| Compound | Symmetry | System | Method | Remark | Result |
|---|---|---|---|---|---|
| Cd4HgZnSe6 | P3m1 | - | Stillinger-Weber (force field) | - | bulk modulus 55 GPa |
| BiOTe | No. 139 | - | r²SCAN | - | volume 24 Å³/atom |
| AgGaY4 | No. 123 | - | r²SCAN | - | resistivity from phonons at 300 K (in the basal plane) 110.2 μΩ cm; resistivity from phonons at 300 K (along c) 283.6 μΩ cm; electron-phonon coupling constant λ 0.978; electrons' mean free path at 300 K 1.821 nm |
| TaSi3C4 | R3m | - | GGA-PBEsol | - | volume 11 Å³/atom |
| Rb2TiCl6 (rubidium hexachlorotitanate) | No. 164 | - | GW (G₀W₀@HSE06) | - | theoretical smallest direct gap 5.043 eV |
| MgNbSb | No. 129 | - | PET-OMAD-S (machine-learned potential) | without LO-TO splitting | highest zone-center phonon frequency 254 cm-1 |
| Hf3ZrN4 | Pmm2 | - | HSE06 | doubtful: it includes the strain energy of another functional's geometry | formation energy -1.8 eV/atom |
| SiSe2F5 | C2/m | +2.25% shear strain between [100] and [010] | r2SCAN+D3(BJ) | - | lowest optical phonon at the zone centre (negative if imaginary) 48.91 cm⁻¹ |